Q: What does r2SCAN+rVV10 give for MgHg4Se5 in P3m1?
A: The shortest Mg–Se bond length is 2.58 angstrom and the shortest Hg–Se bond length is 2.65 angstrom.

Q: What does r2SCAN meta-GGA give for Ag1 La1 Pt1 in Pmma, #51?
A: The d$_{NN}$(Ag–Ag) is 2.67 angstrom, the shortest Pt–Ag bond length is 2.71 angstrom and the shortest La–Pt bond length is 3.07 angstrom.